Computed values

1. Hf5Ga2C3 (R-3m), at 4 GPa: DFT (PBEsol) lowest ω_opt(Γ) (< 0 if imaginary) 50.04 1/cm
2. BaW2O6 (C2/m): HISS+SOC cell volume per atom 14.9 Å³ per atom